Simulation summary

When Ca on Ga's site in β-Ga2O3 (C2/m) (charge +1, spin 1, on the Ga site with 6 O at a mean 2.00 Å, about C1 symmetry, nucleus: Ga with 4 O at 1.81 to 1.88 Å, 4.99 Å from the atom with the most spin) is calculated with r2SCAN on HSE06 geometries, the ⁶⁹Ga quadrupolar coupling constant C_Q is 31.6 MHz and the N↑ − N↓ in the atom's Voronoi cell is -0.004 electrons.
We ran DD-PBE0 on HSE06 geometries on the Li_Ga-Si_Ga associate in wurtzite GaN (P6_3mc) (charge 0, spin 1/2, about Cs symmetry, nucleus: Ga with 4 N at 1.93 to 1.96 Å, 1.94 Å from the atom with the most spin, mean of 2 alike) and found that its ⁶⁹Ga quadrupolar coupling constant C_Q is 15.0 MHz and its N↑ − N↓ in the atom's Voronoi cell is -0.006 electrons.
When the Re_Ga defect in InGaZnO4 (P2/m) (Ga and Zn ordered in rows, charge +1, spin 3/2, about C1 symmetry, nucleus: Ga with 4 O at 1.88 to 1.92 Å, 3.18 Å from the atom with the most spin) is calculated with DFT-HSE06, the ⁶⁹Ga quadrupolar coupling constant C_Q is -11.9 MHz, the η_Q is 0.63, the N↑ − N↓ in the atom's Voronoi cell is 0.012 electrons, the s-orbital spin population in the atom's PAW sphere is 0.008 electrons and the PAW-sphere p spin population of the atom is 0.005 electrons.
We ran r2SCAN on HSE06 geometries on the Ga_Al-Mg_Al associate in alpha-Al2O3 (R-3c) (charge +2, spin 3/2, about C1 symmetry, nucleus: Ga with 6 O at 1.87 to 2.08 Å, part of the defect, 4.92 Å from the atom with the most spin) (remark: the sign means little, as η is near 1) and found that its ⁶⁹Ga quadrupolar coupling constant C_Q is 12.6 MHz.